According to r²SCAN, ZrIr2Zn [Fm-3m, #225] has a PDOS(EF) of zirconium 4d orbitals per eV per atom of Zr of 0.060, a PDOS(EF) of iridium 5d orbitals per eV per atom of Ir of 0.10 and a PDOS(EF) of zinc 3d orbitals per eV per atom of Zn of 0.002. At the r²SCAN level, Y3PSe2 [Immm, #71] shows a PDOS(EF) of yttrium 4d orbitals per eV per atom of Y of 0.61, a PDOS(EF) of phosphorus 3p orbitals per eV per atom of P of 0.061 and a PDOS(EF) of selenium 4p orbitals per eV per atom of Se of 0.065.